Simulation summary

[r2SCAN+rVV10 and r2SCAN] La3InS6 [Cmc21]: frequency of the most intense IR-active phonon = 188 cm-1, integrated molar absorption coefficient of the strongest IR band = 646 km/mol, infrared intensity sum = 4696 km/mol, highest LO frequency of the IR-active modes = 349 cm-1